Simulation summary

| compound | space group | method | transition-state energy for H₂ dissociation (MLIP energies and geometries) [eV] | MLIP energy of adjacent coadsorbed H₂ fragments (MLIP-relaxed structures) [eV] |
|---|---|---|---|---|
| GeSbZr (001) surface | #129 | PET-MAD | 0.98 | 0.01 |
| C₄Ti₃W (100) surface | #221 | PET-MAD | 0.67 | 0.51 |